DFT results

r2SCAN+rVV10 run on a free-standing (100) film of 8 cation layers cut from tetragonal (P42/nmc) ZrO2, indexed on a 3.6 × 3.6 × 5.2 Å cell, with 1 NH3 taken up on each face per 37 Å² cell (remark: not checked against measurements; it may have no barrier to the lower form; sensitive to the arrangement of H; only metastable; the k-mesh can miss a band edge) finished: mean ionization potential (IP) of the top and bottom surfaces = 5.67 eV, electron affinity E_vac − EC (avg. of both sides) = 1.76 eV, calculated bandgap (counting any surface states) = 3.92 eV
r2SCAN+rVV10 run on unsupported 6-cation-layer HfO2 (-111) slab cleaved from the monoclinic P21/c phase, with 2 H2O taken up on each face, doped with 1 Ti for Hf per 44 Å² cell, dopants in the outermost cation layer (remark: not checked against measurements; sensitive to the arrangement of H; the k-mesh can miss a band edge) finished: ionization potential (IP) at the face nearest the dopants = 6.65 eV, ionization energy at the surface far from the dopants = 6.50 eV, electron affinity of the surface near the dopants = 3.22 eV, electron affinity χ on the far side of the film = 3.07 eV, calculated bandgap (counting any surface states) = 3.43 eV